Crystal; Space group; System; Functional; Remark; Result; experiment
CeNF; R-3m, No. 166; +1.8% shear strain between [1-100] and [0001]; HSE06; -; "computed lowest direct band-gap energy E_dir 2.257 eV; strain energy per atom 1.061 meV atom⁻¹; shear component of the stress tensor 1.331 GPa"; -
Sn3Pb3S2Te4; Pm, No. 6; -1% uniaxial strain along [100]; r²SCAN; -; computed lowest direct band-gap energy E_dir 0.249 eV; -
InAl5As5Sb; Cm, No. 8; on the lattice of InAl5P5Sb; GW (G₀W₀@HSE06); -; computed lowest direct band-gap energy E_dir 1.830 eV; -
Se3S2; Cc, No. 9; -; M06-2X; -; computed lowest direct band-gap energy E_dir 4.792 eV; -
Pb3ZnSSe3; Amm2; at 2 GPa; GW (G₀W₀@HSE06); -; computed lowest direct band-gap energy E_dir 0.748 eV; -
BaPd2Te4; P2_1/m, No. 11; -; HSE06; -; computed lowest direct band-gap energy E_dir 0.871 eV; -
Si5GeSn4; R3m, No. 160; +1% biaxial strain in the (10-10) plane; HSE06; doubtful; computed lowest direct band-gap energy E_dir 0.217 eV; -
lead(II) telluride; P6_3/mmc, No. 194; -; PBEsol; doubtful: the gap is so narrow that the bands may be crossed or inverted; computed lowest direct band-gap energy E_dir 0.174 eV; PbTe (rocksalt, Fm-3m): smallest direct gap = 0.32 eV (300 K)
C6H10S2; P2_1/c, No. 14; +1.5% biaxial strain in the (001) plane, other dimensions held; HSE06+D3; -; "computed lowest direct band-gap energy E_dir 4.816 eV; harmonic mean of the directional hole effective masses 1.620 m0"; -
C8H8BrNSe2; P21; -; rVV10; -; computed lowest direct band-gap energy E_dir 1.439 eV; -
Hg3Zn5S6Te2; P3m1; +1% uniaxial strain along [0001]; HSE06; -; "computed lowest direct band-gap energy E_dir 0.534 eV; strain energy per atom 0.700 meV atom⁻¹; longitudinal stress in uniaxial tension (+) or compression (−) 0.938 GPa"; -
InAl3AsSb3; P3m1; -; SCAN+rVV10; -; computed lowest direct band-gap energy E_dir 0.506 eV; -
RbNCO; R3m; on the lattice of KNCO; DD-RSH-CAM; -; computed lowest direct band-gap energy E_dir 9.151 eV; -
MgCdHg2Se4; P3m1; -3% biaxial strain in the (0001) plane, other dimensions held; r2SCANh; -; computed lowest direct band-gap energy E_dir 0.634 eV; -
orthorhombic CaZrO3; Pnma; at 8 GPa; vdW-DF-C09; -; computed lowest direct band-gap energy E_dir 4.049 eV; -
Ag2AsOF5; Imm2, No. 44; +1% biaxial strain in the (001) plane; HSE06; -; "computed lowest direct band-gap energy E_dir 3.314 eV; median energy of optical transitions 13.04 eV; strain energy per atom 0.344 meV atom⁻¹; mean in-plane stress σ_∥ (positive = tensile) 0.545 GPa"; -
C3H12AlN; R3m, No. 160; at 3 GPa; rVV10; -; computed lowest direct band-gap energy E_dir 5.374 eV; -
W3CrO12; Cm; +3% biaxial strain in the (001) plane; rev-vdW-DF2; -; computed lowest direct band-gap energy E_dir 1.434 eV; -
GeSc2Se4; -; nanosheet; r²SCAN; -; computed lowest direct band-gap energy E_dir 0.838 eV; -
GeBiGaTe4; -; nanosheet; HSE06; -; computed lowest direct band-gap energy E_dir 0.743 eV; -
Pb2Zn3S5; R3m; at 3 GPa; LDA; -; computed lowest direct band-gap energy E_dir 0.866 eV; -
Cs3SbBr6; Fm-3m, No. 225; -; r²SCAN; -; computed lowest direct band-gap energy E_dir 3.166 eV; -
CsK2Ag3C6; C2/m, No. 12; on the lattice of RbK2Ag3C6; r²SCAN; -; computed lowest direct band-gap energy E_dir 2.698 eV; -
α-cristobalite germanium oxide; P4_12_12, No. 92; -; r2SCAN+rVV10; -; computed lowest direct band-gap energy E_dir 4.166 eV; GeO2 (rutile, P42/mnm): optical gap = 5.35 eV (direct-allowed transition)
BaCaSnO4; Cmc2_1, No. 36; -; GW (G₀W₀@HSE06); -; computed lowest direct band-gap energy E_dir 5.221 eV; -
PtS2Cl6; P-1; -; HSE06+D3(BJ); -; computed lowest direct band-gap energy E_dir 3.122 eV; -
BaMgLaTaO6; F-43m, No. 216; -; LDA; -; computed lowest direct band-gap energy E_dir 3.368 eV; -
KAuS2O8; P-1; -; r²SCAN; -; computed lowest direct band-gap energy E_dir 2.381 eV; -
InAl2Sb3; Imm2, No. 44; -; HSE06@PBE; -; computed lowest direct band-gap energy E_dir 1.400 eV; -
GeSSe; P6_3mc, No. 186; -; r2SCAN+rVV10; doubtful: the gap is so narrow that the bands may be crossed or inverted; computed lowest direct band-gap energy E_dir 0.659 eV; -
SrSb4O6Br2; I4/mmm; +1.5% biaxial strain in the (001) plane, other dimensions held; HSE06+D3; -; "computed lowest direct band-gap energy E_dir 1.418 eV; strain energy per atom 5.078 meV atom⁻¹; mean in-plane stress σ_∥ (positive = tensile) 3.127 GPa"; -
Kr; Fm-3m; at 4 GPa; HISS; -; "computed lowest direct band-gap energy E_dir 9.630 eV; median energy of optical transitions 14.59 eV"; Kr (solid, Fm-3m) at ambient pressure: band gap = 11.6 eV (single crystal)